formula & space group & system & functional & atomic volume [Å^3/atom] \\
\hline
KPtPb2Bi & Cmcm & no spin & r2SCAN meta-GGA & 31.2 \\
Tl2HfS3 & P21/m & - & r2SCAN meta-GGA & 25.9 \\
Sc2Sn3S7 & C2/m, no. 12 & - & r2SCAN+rVV10 & 25.1 \\
Cs3ScI6 & Fm-3m, no. 225 & - & r2SCAN+rVV10 & 51.9 \\